Calculated properties

1. Mg1 Rh2 Zr1 (P4/mmm): DFT-r2SCAN formation enthalpy -0.8 eV/atom
2. CsRuRhP2 (I-4m2): DFT-r2SCAN NN Rh–P separation 2.31 Å, NN Ru–P separation 2.31 Å, NN Cs–P separation 3.69 Å
3. Al3 La2 Ni2 (C2/m): DFT-r2SCAN small-sphere absorption in water over the 400–700 nm range 17 μm²/μm³, small-sphere absorption in water over the 700–1350 nm range 6.0 μm²/μm³
4. O6 Pd1 Sr2 Zr1 (P2$_{1}$/c): r²SCAN with spin–orbit coupling VB spin splitting 0.00 meV, spin-splitting parameter α of the valence band 0.00 eV Å, energy separation of the spin-split conduction bands 0.00 meV, SOC-induced spin-splitting parameter α (conduction band) 0.00 eV Å
5. As1 Ca1 Co2 N1 (Cmcm): DFT-r2SCAN 44 component of the elastic stiffness tensor in Voigt notation 64.2 GPa, 55 component of the elastic stiffness tensor in Voigt notation 85.0 GPa, 66 component of the elastic stiffness tensor in Voigt notation 68.1 GPa
6. Sr4Al5 (P63/mmc): DFT-r2SCAN Sr 4d contribution to N(E$_{F}$) in states per eV per Sr atom 0.58, Al 3p contribution to N(E$_{F}$) in states per eV per Al atom 0.29
7. ordered Zr$_{2.5}$Ti$_{2.5}$Ge$_{3}$ (Amm2): DFT-r2SCAN DOS at the Fermi level 0.49 per eV per atom
8. RuIn3 (P42/mnm): DFT-r2SCAN elastic shear modulus 53.6 GPa, Young's modulus (Y) 135 GPa, Poisson's ratio 0.26, density ρ 8.22 g cm⁻³, bulk modulus of elasticity 93.5 GPa, A^U 0.42
9. Au3 Mg1 Pd3 (P6$_{3}$/m): DFT-r2SCAN interband part of Im ε(ω) at a photon energy of 0.5 eV 98, interband part of Im ε(ω) at a photon energy of 0.75 eV 52, interband part of Im ε(ω) at a photon energy of 1 eV 30, interband part of Im ε(ω) at a photon energy of 1.25 eV 24, interband part of Im ε(ω) at a photon energy of 1.5 eV 22, interband part of Im ε(ω) at a photon energy of 2 eV 16
10. CaFeZrNbO7 (Cc): r²SCAN+U per-atom electron population of the occupied Fe(3d) states 5.6, occupied Fe 3d band centre relative to the VBM -5.53 eV, per-atom electron population of the occupied Zr(4d) states 1.7, occupied Zr 4d band centre relative to the VBM -3.37 eV, per-atom electron population of the occupied Nb(4d) states 2.5, occupied Nb 4d band centre relative to the VBM -4.23 eV
11. Au6 Cu1 Ni1 (I4/mmm): DFT-r2SCAN compression modulus 158 GPa
12. C$_{20}$H$_{12}$CuN$_{2}$O$_{4}$ (C2/c): DFT-HSE06 calculated minimum vertical gap between the valence and conduction bands 3.44 eV